According to r²SCANh, BiY2FeO6 (space group R3, No. 146) (remark: not the ground state) has a magnetization M of 0.50 Bohr magnetons per atom. According to DFT-PBEsol, Sr2IrInO6 (space group C2/m, No. 12) (+1.5% biaxial strain in the (001) plane, other dimensions held) has a magnetization M of 0.20 Bohr magnetons per atom.